Simulation summary

RaCd₂P₂ [P3̄m1, No. 164] was studied in GGA-PBEsol, where its harmonic mean of the directional hole effective masses equals 0.138 m_0, its VRH shear modulus G equals 33.17 GPa, its modulus of elasticity (Hill average) equals 83.22 GPa, its elastic tensor component C11 equals 104.9 GPa and its elastic tensor component C12 equals 31.42 GPa.
Na6AgAuO2 [P-6m2] was studied in mTASK (remark: doubtful), where its harmonic mean of the directional hole effective masses equals 2.412 m_0.
SrAg₂S₂ [P3̄m1, No. 164] was studied in DFT-LDA, where its harmonic mean of the directional hole effective masses equals 0.301 m_0, its VRH shear modulus G equals 27.64 GPa, its modulus of elasticity (Hill average) equals 73.82 GPa, its elastic tensor component C11 equals 121.9 GPa and its elastic tensor component C12 equals 55.31 GPa.
TiSn₃S₄Se₄ [P3m1, No. 156] was studied in rev-vdW-DF2 (remark: doubtful: the gap is so narrow that the bands may be inverted), where its harmonic mean of the directional hole effective masses equals 0.469 m_0.
Within AM05, Ba3WO6 [C2/m] is found to have a harmonic mean of the directional hole effective masses of 1.893 m_0.
ScGa₂AlN₄ [P4̄2m, No. 111] was studied in mTASK, where its harmonic mean of the directional hole effective masses equals 1.425 m_0.
LaH2I [R-3m] was studied in r2SCAN+D3(BJ), where its harmonic mean of the directional hole effective masses equals 1.483 m_0.
Within DFT-LDA, MgCa₂S₃ [Immm, No. 71] is found to have a harmonic mean of the directional hole effective masses of 0.480 m_0.
Within r²SCAN, Mg₂ZnCdS₄ [I4̄, No. 82] is found to have a harmonic mean of the directional hole effective masses of 0.577 m_0.
Within GGA-PBEsol, Ba2CaSrNb2O9 [P-3m1] (remark: doubtful) is found to have a harmonic mean of the directional hole effective masses of 1.813 m_0.
Within GGA-PBEsol, SnPb₃Se₃Te [R3m, No. 160] is found to have a harmonic mean of the directional hole effective masses of 0.493 m_0, an elastic tensor component C11 of 55.52 GPa, an elastic tensor component C12 of 51.34 GPa, an elastic tensor component C13 of 5.52 GPa and an elastic tensor component C33 of 21.75 GPa.
Within GGA-PBEsol, Cs2CdZrO4 [I-4] (remark: doubtful) is found to have a harmonic mean of the directional hole effective masses of 3.091 m_0.
Cs₅Rb₃Te₄ [Pm, No. 6] was studied in GGA-PBEsol, where its harmonic mean of the directional hole effective masses equals 1.199 m_0, its VRH shear modulus G equals 3.98 GPa, its modulus of elasticity (Hill average) equals 10.71 GPa, its maximum zone-centre phonon frequency ω_max of the modelled cell equals 93.54 cm-1, its alloy formation enthalpy from the Pnma parent compounds Cs₂Te and Rb₂Te equals -0.530 meV/atom and its ν (Hill average) equals 0.344.
Within r2SCAN+D3(BJ), As₄O₂SeS₃ [P1, No. 1] is found to have a harmonic mean of the directional hole effective masses of 0.629 m_0 and a maximum zone-centre phonon frequency ω_max of the modelled cell of 740.2 cm-1.
Pb₂Sn₂Te₃Se [Cm, No. 8] was studied in HSE (remark: doubtful), where its harmonic mean of the directional hole effective masses equals 0.101 m_0.
Within r2SCAN+D3(BJ)-ATM, H2GaCl5 [P1] (remark: doubtful) is found to have a harmonic mean of the directional hole effective masses of 2.576 m_0.
Mg₂LaNbO₆ [I4/m, No. 87] was studied in vdW-DF (remark: doubtful), where its harmonic mean of the directional hole effective masses equals 1.413 m_0.
Within GGA-PBEsol, Tl3Cd2Cl7 [I4/mmm] (remark: doubtful) is found to have a harmonic mean of the directional hole effective masses of 0.987 m_0.
Within WC, CaHgBr₂ [R3̄m, No. 166] is found to have a harmonic mean of the directional hole effective masses of 1.244 m_0, an elastic tensor component C11 of 24.21 GPa, an elastic tensor component C12 of 5.72 GPa, an elastic tensor component C13 of 1.65 GPa and an elastic tensor component C33 of 15.96 GPa.
Within r²SCAN, NaRbTa₂S₄ [P3̄m1, No. 164] is found to have a harmonic mean of the directional hole effective masses of 0.480 m_0.
Within r²SCAN, ScNiAs [F4̄3m, No. 216] is found to have a harmonic mean of the directional hole effective masses of 0.272 m_0, a VRH shear modulus G of 74.11 GPa, a modulus of elasticity (Hill average) of 186.0 GPa, an elastic tensor component C11 of 220.1 GPa and an elastic tensor component C12 of 79.63 GPa.
Within DFT-LDA, RbPbH₂ [C2, No. 5] is found to have a harmonic mean of the directional hole effective masses of 1.097 m_0.
Within HISS, Cd₂ZnSeTe₂ [Cmc2₁, No. 36] is found to have a harmonic mean of the directional hole effective masses of 0.312 m_0.
Within r²SCAN, CaGeS2 [Pm] is found to have a harmonic mean of the directional hole effective masses of 0.292 m_0.